First-principles data

Calculations on an O atom (bonded to 2 In and 1 Ga at 1.82 to 2.12 Å) in glassy InGaZnO4 (defect-free quenched configuration #1) with r²SCAN (remark: such values missed their lab check; a learned potential made the glass) yield a ¹⁷O QCC (C_Q) of 3.97 MHz and an electric field gradient asymmetry parameter of 0.28.